compound, symmetry, case, method, incompressibility [GPa], experimental value
moissanite-6H (carborundum), -, P63mc (form 2) before relaxation, rev-vdW-DF2, 215, "bulk modulus = 215 GPa (6H, single crystal)"
Al3As2Sb, P3m1, -, SevenNet-0+D3(BJ) (machine-learned potential), 63, -